Simulation summary

Q: What does r²SCAN give for Ca5Rh2 (space group C2/c)?
A: The magnetic moment is 0.0 Bohr magnetons per atom.

Q: What does HSEsol give for Sc2Ge2O7 (space group Fd-3m)?
A: The magnetic moment is 0.0 Bohr magnetons per atom.

Task: estimate the r2SCAN+rVV10 result for KNb4Sb5O18 (space group Cm).
Answer: magnetic moment 0.0 Bohr magnetons per atom

Q: What does r²SCAN give for Li2ZnF4 (space group P4122)?
A: The magnetic moment is 0.0 Bohr magnetons per atom.

Q: What does r²SCAN give for Mn2Ir (space group Cmcm)?
A: The magnetic moment is 0.0 Bohr magnetons per atom.

Q: What does r²SCAN give for Nb15VN20 (space group Cm)?
A: The magnetic moment is 0.0 Bohr magnetons per atom.

Q: What does r²SCAN give for RhSn2 (space group I4/mcm)?
A: The magnetic moment is 0.0 Bohr magnetons per atom.

Q: What does r2SCAN+rVV10 give for FeIn3 (space group P42/mnm)?
A: The magnetic moment is 0.5 Bohr magnetons per atom.

Task: estimate the r²SCAN result for Sc3Hf4N8 (space group C2/m).
Answer: magnetic moment 0.0 Bohr magnetons per atom

Q: What does r2SCAN0 give for Ba15LuHf16O48 (space group Cm)?
A: The magnetic moment is 0.0 Bohr magnetons per atom.

Q: What does r2SCAN+rVV10 give for PbTb2Te4 (space group P2/m) (remark: 4f moments left out)?
A: The magnetic moment is 0.0 Bohr magnetons per atom.

Task: estimate the r²SCAN result for UPu6O12 (space group R-3).
Answer: magnetic moment 1.6 Bohr magnetons per atom

Task: estimate the r2SCAN+U result for NaCu(SO4)F (space group C2/c).
Answer: magnetic moment 0.0 Bohr magnetons per atom

Task: estimate the GGA-PBEsol result for Ta3C (space group R-3m).
Answer: magnetic moment 0.0 Bohr magnetons per atom

Task: estimate the r²SCAN result for Bi12SnO20 (space group I23).
Answer: magnetic moment 0.0 Bohr magnetons per atom

Q: What does r²SCAN give for Cr3AlC2 (space group P-6m2)?
A: The magnetic moment is 0.9 Bohr magnetons per atom.